Computed values

Within DFT-HSE06, Pb3Zn2S5 [R3m] is found to have a theoretical lowest direct bandgap of 1.736 eV. Within DFT-HSE06, LiAgHgSiTe4 [#7] is found to have a theoretical lowest direct bandgap of 1.322 eV. Within HSE06+D3, SbCl5 [#194] (at 1.5 GPa) is found to have a theoretical lowest direct bandgap of 2.919 eV and a hole eff. mass (directional harmonic avg.) of 3.428 m_e. InGaPAs [#8] (+2% uniaxial strain along [001]) was studied in LAK, where its theoretical lowest direct bandgap equals 0.820 eV. LiCo2IO6 [#146] (+1.5% biaxial strain in the (10-10) plane, other dimensions held) was studied in DFT-HSE06, where its theoretical lowest direct bandgap equals 2.269 eV and its ⟨σ∥⟩ (tension positive) equals 4.728 GPa. Within HISS, CH3N3O2S [P-1] is found to have a theoretical lowest direct bandgap of 6.522 eV. Within DFT-PBEsol, Na2AlH5 [#123] (+3.6% biaxial strain in the (110) plane, other dimensions held) is found to have a theoretical lowest direct bandgap of 1.887 eV. Within PBE0, CdZnTiSe4 [#82] is found to have a theoretical lowest direct bandgap of 3.204 eV.